crystal, symmetry, case, functional, remark, energy of formation [eV]
Ge5Si11, Cm, "neutral Ge vacancy (site 4 of 5), 32-atom cell, Ge-rich", r2SCAN, doubtful: a label or description may not fit the structure that was computed, 3.09